{"formula": "amorphous InGaZnO4 of low density (5.24 g/cm³)", "case": "O atom (neighbours Zn at 1.92 Å (which has 4 O), Ga at 1.92 Å (4 O), Ga at 1.94 Å (4 O), Zn at 2.40 Å (4 O); 2.75 Å from the defect) at an O vacancy holding one H (charge +1; as H on metal; the missing O was bonded to 2 In and 2 Zn; nearest metals In at 2.0 Å, Zn at 2.2 Å, In at 2.2 Å, Zn at 2.3 Å and Ga at 3.4 Å)", "xc": "r2SCAN meta-GGA", "remark": "not checked against measurements; a learned potential made the glass; without the cell's charged background, about 0.2 eV higher per unit of positive charge; with the core hole its sign may differ", "initial-state O 1s core-level shift (CLS) from the mean O binding energy in the defect-free film [eV]": 0.76, "initial-state oxygen 1s core-electron binding energy minus that of the same atom without the defect [eV]": 0.64}